r2SCAN+rVV10 run on (110)-oriented strontium magnesium tungstate surface in I4/m, No. 87 finished: surface energy σ = 1.52 J m-2